Computed values

At the r²SCAN+U level, GeWO₄ (Cmmm) shows a calculated bandgap energy of 1.79 eV.